At the mBEEF level, monoclinic Cd<sub>4</sub>ZnHgS<sub>3</sub>Te<sub>3</sub> (space group Cm) (remark: doubtful: it includes the strain energy of another functional's geometry) shows an energy of mixing ΔE<sub>mix</sub> (reference states: Cd<sub>4</sub>Hg<sub>2</sub>S<sub>3</sub>Te<sub>3</sub> and Cd<sub>4</sub>Zn<sub>2</sub>S<sub>3</sub>Te<sub>3</sub>, both in space group Cm) of -4.373 meV/atom.